First-principles data

PBEsol on HSE06 geometries run on wurtzite aluminium nitride, Si-vacancy pair (Si_Al–v_N), charge -1, spin 1/2, about Cs symmetry, nucleus: Al with 4 N at 1.86 to 1.90 Å, 5.24 Å from the atom with the most spin, mean of 2 alike finished: quadrupole coupling eQVzz/h of ²⁷Al = -2.30 MHz, net spin on the atom (in its Voronoi cell) = 0.011 electrons
PBEsol on HSE06 geometries run on alpha-Al2O3 (space group R-3c), Mo on Al's site, charge 0, spin 3/2, about C3 symmetry, nucleus: Al with 6 O at 1.84 to 1.98 Å, 3.53 Å from the atom with the most spin, mean of 3 alike finished: quadrupole coupling eQVzz/h of ²⁷Al = 2.12 MHz, net spin on the atom (in its Voronoi cell) = 0.004 electrons